Calculated properties

thallium bismuth ditelluride (R3m) | r2SCAN | heat of formation -0.3 eV/atom
Ti3AlN2 (P63/mmc) | TM | N(E) within ~0.4 eV of E_F 0.457 states/eV per atom
InAl3P2Sb2 (Cm), -2% biaxial strain in the (001) plane | r²SCAN+SOC | strain energy per atom 7.836 meV atom⁻¹ | average in-plane stress (σ_xx + σ_yy)/2 (tensile > 0) -2.473 GPa
AgBa2LiP2 (P-6m2) | LDA | heat of formation -0.9 eV/atom
Rh4MnTa3 (I4/mmm) | r2SCAN | crystal density 13.78 g/cm^3 | mean nearest-neighbour (NN) spacing 2.745 angstrom | lattice parameter along the a axis 5.730 angstrom | cell parameter along the c axis 7.410 angstrom | average Mn-site bond length (12 nearest neighbors) 2.785 angstrom
Ti2HfC3 (P-3m1), P = 10 GPa | HSE06 | calculated energy band gap 0.0 eV
Al3Ga2AgMg3 (P-62m) | r2SCAN | N(E) within ~0.2 eV of E_F 0.328 states/eV per atom
TaCrSrBaO6 (F-43m) | MACE-MPA-0 (machine-learned potential) (remark: not the ground state) | lowest optical phonon frequency at Γ (imaginary shown as negative) 45.45 1/cm
Pb2CdS3 (Immm), (001)-plane biaxial strain: +0.8% | DD-RSH-CAM | calculated energy band gap 1.1 eV
Cs2ZnCl4 (I4/mmm) | HSE06 | calculated energy band gap 4.8 eV
AgYSi (P-62m) | LDA | N(E) within ~0.2 eV of E_F 0.164 states/eV per atom
RhTa3 (Fm-3m) | r2SCAN | crystal density 16.07 g/cm^3 | mean nearest-neighbour (NN) spacing 2.788 angstrom | lattice parameter along the a axis 6.438 angstrom | average Ta-site bond length (8 nearest neighbors) 2.788 angstrom